[ωB97X-D3(BJ)] homogeneous gas reaction in which CrO2Cl2 and AlI3 swap ligands to yield CrO2ClI and AlClI2: d(Cr–I) of the new bond in the first product = 2.45 angstrom, Mayer bond order of the new Cr-I bond in the first product = 1.16, Cr Hirshfeld charge (first product) = 0.63 e
[HSE06 on r2SCAN geometries] a-InZnO (In:Zn = 2:1), In atom (bonded to 6 O; 3.84 Å from the defect) at an O vacancy holding one H (charge +1; as H on metal; the missing O was bonded to 2 In and 1 Zn; nearest metals Zn at 1.8 Å, In at 2.1 Å, In at 2.6 Å, In at 3.7 Å and Zn at 3.8 Å) (remark: such values missed their lab check, which had only other elements; a learned potential made the glass; includes a lasting rearrangement of the glass): ¹¹⁵In NQCC (C_Q) = 133 MHz
[DFT (r2SCAN)] F on O's site in amorphous In-Ga-Zn oxide (In:Ga:Zn = 1:3:2) (remark: a learned potential made the glass; not checked against measurements; the sites that gave a value needn't be typical): standard deviation σ of the site-resolved reaction energies for filling oxygen vacancies of charge 0 from ½F2 to give defects of charge +1 with the Fermi level at the bottom of the conduction band = 0.35 eV
[PBEsol on r2SCAN geometries] trigonal Al3Ni2 [P-3m1, trigonal], vacancy-assisted tungsten migration, Ni sublattice, paired with V_Ni, rich limits at the elemental references or the onset of spontaneous vacancy formation, other compounds not considered (remark: the same calculation in r2SCAN missed its lab check; an upper bound; diffusion in real samples may be far faster): activation energy of diffusion with equilibrium vacancies, Ni-rich = 3.62 eV, activation energy of diffusion with equilibrium vacancies, Al-rich = 2.07 eV